Simulation summary

Task: estimate the HSE06 result for Cd3In3As2PSe3 in Cm (carriers: electrons).
Answer: electron mass in HSE06, in the lightest direction 0.07 mₑ, electron mass in HSE06, in the heaviest direction 0.08 mₑ, assured density-of-states mass of the electrons in HSE06 0.07 mₑ, complexity factor of the electrons in HSE06 0.9, assured complexity factor of the electrons in HSE06 0.9 and least vertical distance from the electrons' band to the next, near its edge, in HSE06 1.42 eV